First-principles data

DFT (r2SCAN) run on amorphous In-Ga-Zn oxide (In:Ga:Zn = 1:1:4), O atom (bonded to 1 In, 1 Ga and 1 Zn; 3.61 Å from the defect) at an O vacancy holding one H (charge -1; as H on metal; the missing O was bonded to 1 In and 2 Zn; nearest metals Zn at 1.6 Å, Zn at 1.8 Å, In at 1.8 Å, Zn at 2.8 Å and In at 2.9 Å) (remark: not checked against measurements; a learned potential made the glass; metals trap two of the electrons, and in HSE06 such forms are almost never as stable as charge +1; without the cell's charged background, about 0.2 eV higher per unit of positive charge; with the core hole its sign may differ) finished: initial-state contribution to the O 1s binding energy shift from the average over O atoms in the defect-free film = -0.45 eV, O 1s BE shift (initial state only, same atom, defective minus pristine) = -0.23 eV
DFT (r2SCAN) run on a-In-Ga-O (cation ratio In:Ga = 1:1), O atom (bonded to 1 In and 2 Ga; 3.40 Å from the defect) at an O vacancy holding two H (charge 0; as two H on metals; the missing O was bonded to 3 In and 1 Ga; nearest metals In at 1.9 Å, In at 2.1 Å, Ga at 2.4 Å, In at 2.5 Å and In at 3.9 Å) (remark: not checked against measurements; a learned potential made the glass; with the core hole its sign may differ) finished: initial-state contribution to the O 1s binding energy shift from the average over O atoms in the defect-free film = 0.37 eV, O 1s BE shift (initial state only, same atom, defective minus pristine) = 0.08 eV
DFT (r2SCAN) run on a-In-Ga-O (cation ratio In:Ga = 1:5), O atom (neighbours Ga at 1.82 Å (which has 4 O), Ga at 1.89 Å (4 O), Ga at 2.12 Å (5 O); 2.59 Å from the defect) at an O vacancy (charge 0; the missing O was bonded to 3 Ga; nearest metals Ga at 1.4 Å, Ga at 1.7 Å, Ga at 2.1 Å, Ga at 3.1 Å and Ga at 3.6 Å) (remark: not checked against measurements; a learned potential made the glass; with the core hole its sign may differ) finished: initial-state contribution to the O 1s binding energy shift from the average over O atoms in the defect-free film = -0.19 eV, O 1s BE shift (initial state only, same atom, defective minus pristine) = 0.36 eV
DFT (r2SCAN) run on a-InGaZnO (In:Ga:Zn = 2:3:1), O atom (bonded to 2 Ga; to 2 Ga and 1 Zn without the defect; 3.49 Å from the defect) at interstitial H (charge -1; as H on metal; nearest metals Ga at 1.7 Å, Zn at 1.7 Å, Ga at 2.5 Å, In at 3.5 Å and In at 3.6 Å) (remark: not checked against measurements; a learned potential made the glass; usually not the lowest form at this charge; includes a lasting rearrangement of the glass; without the cell's charged background, about 0.2 eV higher per unit of positive charge; with the core hole its sign may differ) finished: initial-state contribution to the O 1s binding energy shift from the average over O atoms in the defect-free film = -0.67 eV, O 1s BE shift (initial state only, same atom, defective minus pristine) = -0.77 eV
DFT (r2SCAN) run on a-InGaZnO (In:Ga:Zn = 3:1:1), O atom (bonded to 3 In; to 4 In without the defect; 3.81 Å from the defect) at interstitial H (charge +1; as a hydroxyl; nearest metals In at 2.3 Å, In at 2.6 Å, In at 2.7 Å, In at 2.9 Å and In at 3.3 Å) (remark: not checked against measurements; a learned potential made the glass; includes a lasting rearrangement of the glass; without the cell's charged background, about 0.2 eV higher per unit of positive charge; with the core hole its sign may differ) finished: initial-state contribution to the O 1s binding energy shift from the average over O atoms in the defect-free film = -0.67 eV, O 1s BE shift (initial state only, same atom, defective minus pristine) = -0.63 eV
DFT (r2SCAN) run on a-In-Zn-O (cation ratio In:Zn = 2:1), O atom (bonded to 2 In and 2 Zn; 2.70 Å from the defect) at interstitial H (charge -1; as a hydroxyl; nearest metals Zn at 2.4 Å, In at 2.5 Å, Zn at 2.6 Å, In at 2.8 Å and In at 3.1 Å) (remark: not checked against measurements; a learned potential made the glass; metals trap two of the electrons, and in HSE06 such forms are almost never as stable as charge +1; includes a lasting rearrangement of the glass; without the cell's charged background, about 0.2 eV higher per unit of positive charge; with the core hole its sign may differ) finished: initial-state contribution to the O 1s binding energy shift from the average over O atoms in the defect-free film = -0.19 eV, O 1s BE shift (initial state only, same atom, defective minus pristine) = 0.03 eV
DFT (r2SCAN) run on amorphous In-Ga-Zn oxide (In:Ga:Zn = 10:1:1), O atom (bonded to 4 In; 3.72 Å from the defect) at interstitial H (charge -1; as a hydroxyl; nearest metals In at 2.4 Å, In at 2.7 Å, In at 2.8 Å, Ga at 2.9 Å and In at 3.4 Å) (remark: not checked against measurements; a learned potential made the glass; the structure isn't a minimum in HSE06; it may ionize in a larger cell; metals trap two of the electrons, and in HSE06 such forms are almost never as stable as charge +1; includes a lasting rearrangement of the glass; without the cell's charged background, about 0.2 eV higher per unit of positive charge; with the core hole its sign may differ) finished: initial-state contribution to the O 1s binding energy shift from the average over O atoms in the defect-free film = 0.37 eV, O 1s BE shift (initial state only, same atom, defective minus pristine) = 0.03 eV
DFT (r2SCAN) run on Ga₂O₃ in the amorphous phase, O atom (bonded to 3 Ga; 3.06 Å from the defect) at interstitial H (charge -1; as a hydroxyl; nearest metals Ga at 2.4 Å, Ga at 2.4 Å, Ga at 2.6 Å, Ga at 2.6 Å and Ga at 2.6 Å) (remark: not checked against measurements; a learned potential made the glass; metals trap two of the electrons; includes a lasting rearrangement of the glass; without the cell's charged background, about 0.2 eV higher per unit of positive charge; with the core hole its sign may differ) finished: initial-state contribution to the O 1s binding energy shift from the average over O atoms in the defect-free film = 0.29 eV, O 1s BE shift (initial state only, same atom, defective minus pristine) = -0.30 eV
DFT (r2SCAN) run on amorphous In-Ga-Zn oxide (In:Ga:Zn = 3:2:1), O atom (bonded to 1 In, 1 Ga and 1 Zn; 3.18 Å from the defect) at interstitial H (charge -1; as a hydroxyl; nearest metals Ga at 2.6 Å, In at 2.7 Å, In at 2.8 Å, In at 3.0 Å and In at 3.4 Å) (remark: not checked against measurements; a learned potential made the glass; it may ionize in a larger cell; metals trap two of the electrons, and in HSE06 such forms are almost never as stable as charge +1; without the cell's charged background, about 0.2 eV higher per unit of positive charge; with the core hole its sign may differ) finished: initial-state contribution to the O 1s binding energy shift from the average over O atoms in the defect-free film = -0.49 eV, O 1s BE shift (initial state only, same atom, defective minus pristine) = -0.49 eV
DFT (r2SCAN) run on a-In-Zn-O (cation ratio In:Zn = 1:2), O atom (bonded to 1 In and 3 Zn; 3.38 Å from the defect) at interstitial H (charge -1; as H on metal; nearest metals Zn at 1.8 Å, In at 2.0 Å, In at 2.1 Å, Zn at 2.9 Å and Zn at 2.9 Å) (remark: not checked against measurements; a learned potential made the glass; usually not the lowest form at this charge; includes a lasting rearrangement of the glass; without the cell's charged background, about 0.2 eV higher per unit of positive charge; with the core hole its sign may differ) finished: initial-state contribution to the O 1s binding energy shift from the average over O atoms in the defect-free film = -0.03 eV, O 1s BE shift (initial state only, same atom, defective minus pristine) = 0.13 eV
DFT (r2SCAN) run on a-In-Zn-O (cation ratio In:Zn = 1:1), O atom (bonded to 2 In and 1 Zn; 1.52 Å from the defect) at interstitial H (charge +1; as a hydroxyl; nearest metals Zn at 2.5 Å, In at 2.6 Å, In at 2.6 Å, In at 2.7 Å and In at 3.1 Å) (remark: not checked against measurements; a learned potential made the glass; includes a lasting rearrangement of the glass; without the cell's charged background, about 0.2 eV higher per unit of positive charge; with the core hole its sign may differ) finished: initial-state contribution to the O 1s binding energy shift from the average over O atoms in the defect-free film = 0.36 eV, O 1s BE shift (initial state only, same atom, defective minus pristine) = 0.29 eV
DFT (r2SCAN) run on a-In-Ga-O (cation ratio In:Ga = 3:1), O atom (bonded to 4 In; 3.18 Å from the defect) at an O vacancy holding one H (charge +1; as H on metal; the missing O was bonded to 3 In; nearest metals In at 2.2 Å, In at 2.5 Å, In at 2.6 Å, In at 2.8 Å and Ga at 3.0 Å) (remark: not checked against measurements; a learned potential made the glass; without the cell's charged background, about 0.2 eV higher per unit of positive charge; with the core hole its sign may differ) finished: initial-state contribution to the O 1s binding energy shift from the average over O atoms in the defect-free film = 0.30 eV, O 1s BE shift (initial state only, same atom, defective minus pristine) = 0.23 eV
DFT (r2SCAN) run on a-In-Zn-O (cation ratio In:Zn = 1:3), O atom (bonded to 3 Zn; to 4 Zn without the defect; 2.17 Å from the defect) at an O vacancy (charge +2; the missing O was bonded to 4 Zn; nearest metals Zn at 1.9 Å, Zn at 2.1 Å, Zn at 2.4 Å, Zn at 2.9 Å and Zn at 2.9 Å) (remark: not checked against measurements; a learned potential made the glass; without the cell's charged background, about 0.2 eV higher per unit of positive charge; with the core hole its sign may differ) finished: initial-state contribution to the O 1s binding energy shift from the average over O atoms in the defect-free film = 0.22 eV, O 1s BE shift (initial state only, same atom, defective minus pristine) = 0.35 eV
DFT (r2SCAN) run on a-InGaZnO (In:Ga:Zn = 1:2:1), O atom (bonded to 1 In, 1 Ga and 1 Zn; 3.14 Å from the defect) at interstitial H (charge -1; as a hydroxyl; nearest metals Ga at 2.4 Å, Ga at 2.5 Å, In at 3.1 Å, Ga at 3.3 Å and Ga at 3.3 Å) (remark: not checked against measurements; a learned potential made the glass; metals trap two of the electrons, and in HSE06 such forms are almost never as stable as charge +1; includes a lasting rearrangement of the glass; without the cell's charged background, about 0.2 eV higher per unit of positive charge; with the core hole its sign may differ) finished: initial-state contribution to the O 1s binding energy shift from the average over O atoms in the defect-free film = -0.57 eV, O 1s BE shift (initial state only, same atom, defective minus pristine) = -0.79 eV
DFT (r2SCAN) run on a-In-Ga-O (cation ratio In:Ga = 2:1), O atom (bonded to 2 In and 1 Ga; to 3 In and 1 Ga without the defect; 2.19 Å from the defect) at interstitial H (charge -1; as a hydroxyl; nearest metals In at 2.6 Å, In at 2.6 Å, Ga at 2.8 Å, Ga at 2.9 Å and In at 2.9 Å) (remark: not checked against measurements; a learned potential made the glass; it may ionize in a larger cell; metals trap two of the electrons, and in HSE06 such forms are almost never as stable as charge +1; includes a lasting rearrangement of the glass; without the cell's charged background, about 0.2 eV higher per unit of positive charge; with the core hole its sign may differ) finished: initial-state contribution to the O 1s binding energy shift from the average over O atoms in the defect-free film = -0.46 eV, O 1s BE shift (initial state only, same atom, defective minus pristine) = -0.12 eV
DFT (r2SCAN) run on a-Ga-Zn-O (cation ratio Ga:Zn = 5:1), O atom (bonded to 3 Ga; 2.34 Å from the defect) at an O vacancy holding one H (charge -1; as H on metal; the missing O was bonded to 2 Ga and 2 Zn; nearest metals Zn at 1.6 Å, Ga at 1.8 Å, Ga at 2.1 Å, Zn at 2.2 Å and Ga at 3.2 Å) (remark: not checked against measurements; a learned potential made the glass; metals trap two of the electrons; without the cell's charged background, about 0.2 eV higher per unit of positive charge; with the core hole its sign may differ) finished: initial-state contribution to the O 1s binding energy shift from the average over O atoms in the defect-free film = -0.34 eV, O 1s BE shift (initial state only, same atom, defective minus pristine) = -0.69 eV